Computed values

* α-Al$_{2}$O$_{3}$, Sb-on-Al substitution, q = -2, with off-site relaxation of the antimony atom: r2SCAN displacement of Sb from the lattice site 0.77 Å
* w-AlN, Sb-on-Al substitution, charge state -2: r2SCAN displacement of Sb from the lattice site 0.41 Å
* MgO in Fm-3m, #225, Sb-on-Mg substitution, charge state +1: r2SCAN displacement of Sb from the lattice site 0.00 Å